First-principles data

- the reaction cyclo[CH2CH2CHCHCH]* → CpH* + H* on Rh(211): harmonic transition-state theory on rev-vdW-DF2 (remark: this method missed its lab check on barriers) log10 of the forward rate constant in s⁻¹ at 200 °C 11.2, log10 of the forward rate constant in s⁻¹ at 300 °C 11.4, log10 of the forward rate constant in s⁻¹ at 400 °C 11.5, lg(k_rev/s⁻¹) at 300 °C, site-normalised, unit coverages 7.0